Simulation summary

crystal	space group	system	functional	remark	result
Al4NPAs2	Pmm2	neutral As-on-Al antisite defect (AsAl) (next to 1 N), 32-atom simulation cell, with respect to the elemental phases	PBEsol	-	E_form 2.3 eV
Al6PdGe2	P31m	neutral vacant Al site (VAl) (12-fold site), supercell of 27 atoms	r2SCAN	-	average DOS within approximately ±0.4 eV of the Fermi level 0.233 states/eV per atom
Sc2InSi2	P4/mbm	-	SevenNet-l3i5 (machine-learned potential)	-	VRH shear modulus G 34.07 GPa; modulus of elasticity (Hill average) 90.63 GPa; second-order elastic constant C11 119.2 GPa; second-order elastic constant C12 64.93 GPa; second-order elastic constant C13 74.55 GPa; second-order elastic constant C33 139.9 GPa
In3Al2NP4	Cm	neutral Al interstitial, 30-atom cell	r2SCAN	-	max. displacement of host atoms 2.142 Å
Cu4AuPd2	Cmcm	-	EAM (force field)	doubtful: it relaxed to a cell whose proportions differ from the given one's by over 8%	VRH shear modulus G 35.46 GPa; modulus of elasticity (Hill average) 98.20 GPa; highest Gamma-point phonon wavenumber of the calculated cell 235.2 cm⁻¹; excess enthalpy over a mechanical mixture of I4/mmm Au3Cu4 and I4/mmm Pd3Cu4 0.088 meV per atom; νH 0.385; longitudinal sound velocity vl (polycrystalline) 4.044 km s⁻¹
Sr2PdCuAs4	Amm2	(110) surface, 7.9 Å film	PBEsol	-	average DOS within approximately ±0.2 eV of the Fermi level 0.449 states/eV per atom
AgPdCaSi2	I-4m2	(100) face, d_slab = 8.4 Å	LDA	doubtful	average DOS within approximately ±0.2 eV of the Fermi level 0.507 states/eV per atom
Ca3Mg7Ag4	C2/m	neutral Mg interstitial, 42-atom cell	r2SCAN+SOC	-	average DOS within approximately ±0.4 eV of the Fermi level 0.493 states/eV per atom
ZnNi4	R-3m	neutral Zn-on-Ni antisite defect (ZnNi) (next to 9 Ni and 3 Zn), 35-atom simulation cell, Ni-rich chemical potentials	PBEsol	-	E_form -0.1 eV
Zn2Ni6C	P4/mmm	P incorporated on the C sublattice (PC), 1/4 substitution	r2SCAN	doubtful	average DOS within approximately ±0.4 eV of the Fermi level 0.632 states/eV per atom
NiCu8	I4/mmm	(001) surface, 3.6 Å film	r2SCAN+rVV10	-	average DOS within approximately ±0.2 eV of the Fermi level 0.452 states/eV per atom
YMn3AlGa3O12	R-3	-	r2SCAN+rVV10	not the ground state	magnetic moment per atom 0.6 μB per atom